Simulation summary

DFT (PBEsol) run on Fe2CoGa (space group F-43m) finished: unit-cell edge length a = 5.637 angstrom